DFT results

LDA predicts that perovskite SrTiO3 with 3 Ba for Sr in 8 formula units (one quasi-random cell, stress-free) (remark: not checked against measurements) has a relative energy ΔE referenced to 0.625 perovskite SrTiO$_{3}$ and 0.375 perovskite BaTiO$_{3}$ of 15.8 meV per formula unit.